Formula & Space group & System & Method & Remark & Result \\
\hline
ordered PbS$_{0.8}$Te$_{0.2}$ & R-3m & (11-20) facet, thickness t = 8.6 Å & PBE & - & ⟨d$_{NN}$⟩ 2.790 angstrom; geometric slab thickness excluding atomic radii 7.293 angstrom; shortest interatomic distance d$_{min}$ 2.750 angstrom \\
Cd2AsBr & R3m & sheet, 1 layer & PBE+D3(BJ) & - & ⟨d$_{NN}$⟩ 2.649 angstrom; separation of the outermost nuclei along the surface normal 3.863 angstrom; cell length a 4.461 angstrom \\
C40 TaSi$_{2}$ & - & (0001) facet, thickness t = 8.7 Å & PBEsol & - & ⟨d$_{NN}$⟩ 2.577 angstrom; geometric slab thickness excluding atomic radii 6.716 angstrom; shortest interatomic distance d$_{min}$ 2.529 angstrom \\
PbGeCSi & P3m1 & (11-20) surface, 3.8 Å film & PBEsol & - & ⟨d$_{NN}$⟩ 2.022 angstrom; geometric slab thickness excluding atomic radii 2.961 angstrom; shortest interatomic distance d$_{min}$ 1.769 angstrom \\
hexagonal LaCl3 & P63/m & (0001) surface, 4.4 Å film & PBE & - & ⟨d$_{NN}$⟩ 2.810 angstrom; geometric slab thickness excluding atomic radii 3.094 angstrom; shortest interatomic distance d$_{min}$ 2.810 angstrom \\
GaAl4P3As2 & R3m & (11-20) surface, 5.9 Å film & PBEsol & - & ⟨d$_{NN}$⟩ 2.372 angstrom; geometric slab thickness excluding atomic radii 4.533 angstrom; shortest interatomic distance d$_{min}$ 2.322 angstrom \\
AlSb & - & (110) facet, thickness t = 8.7 Å & PBEsol & - & ⟨d$_{NN}$⟩ 2.651 angstrom; geometric slab thickness excluding atomic radii 7.105 angstrom; shortest interatomic distance d$_{min}$ 2.641 angstrom \\
NaReO$_{4}$ & I4$_{1}$/a & (001) facet, thickness t = 11.5 Å & r2SCAN & - & ⟨d$_{NN}$⟩ 1.865 angstrom; geometric slab thickness excluding atomic radii 10.76 angstrom; shortest interatomic distance d$_{min}$ 1.731 angstrom \\
K2Ba3Sr3 & R3m & (11-20) surface, 3.5 Å film & PBE & - & ⟨d$_{NN}$⟩ 4.264 angstrom; geometric slab thickness excluding atomic radii 0.000 angstrom; shortest interatomic distance d$_{min}$ 4.182 angstrom \\
Na2PdAs2 & Cmcm & (100) surface, 9.0 Å film & PBE & - & ⟨d$_{NN}$⟩ 2.692 angstrom; geometric slab thickness excluding atomic radii 8.498 angstrom; shortest interatomic distance d$_{min}$ 2.466 angstrom \\
CaPd$_{2}$As$_{2}$ & - & slab cut parallel to the (100) plane, approximately 9 Å thick, indexed in the ordered unit cell, with Si on the outermost As sites & PBEsol & - & ⟨d$_{NN}$⟩ 2.546 angstrom; separation of the outermost nuclei along the surface normal 6.574 angstrom; nearest-neighbour distance from a substitution site to the rest of the slab 2.398 angstrom \\
HfSTe & P3m1 & sheet, 3 layers & PBE+D3(BJ) & - & ⟨d$_{NN}$⟩ 2.652 angstrom; separation of the outermost nuclei along the surface normal 15.74 angstrom; mean layer spacing 6.253 angstrom \\
NaYAgIn & P4mm & (110) surface, 7.7 Å film & PBE & - & ⟨d$_{NN}$⟩ 3.111 angstrom; geometric slab thickness excluding atomic radii 5.723 angstrom; shortest interatomic distance d$_{min}$ 2.966 angstrom \\
FePtGeSi & P2$_{1}$ & (100) facet, thickness t = 9.4 Å & PBE & doubtful & ⟨d$_{NN}$⟩ 2.344 angstrom; geometric slab thickness excluding atomic radii 8.069 angstrom; shortest interatomic distance d$_{min}$ 2.285 angstrom \\
YIn$_{3}$ & - & slab cut parallel to the (111) plane, t ≈ 10 Å, outermost In atoms replaced with Mg & PBEsol & - & ⟨d$_{NN}$⟩ 3.146 angstrom; separation of the outermost nuclei along the surface normal 7.852 angstrom; nearest-neighbour distance from a substitution site to the rest of the slab 3.144 angstrom \\
Ge6SiC & P3m1 & (11-20) surface, 7.7 Å film & PBE & - & ⟨d$_{NN}$⟩ 2.256 angstrom; geometric slab thickness excluding atomic radii 7.054 angstrom; shortest interatomic distance d$_{min}$ 1.894 angstrom \\